DFT results

According to r2SCAN+rVV10, ordered CoTe0.5Se1.5 (C2/m, no. 12) has an average Co Bader charge of 0.42 e, an average Te Bader charge of 0.13 e and an average Se Bader charge of -0.32 e.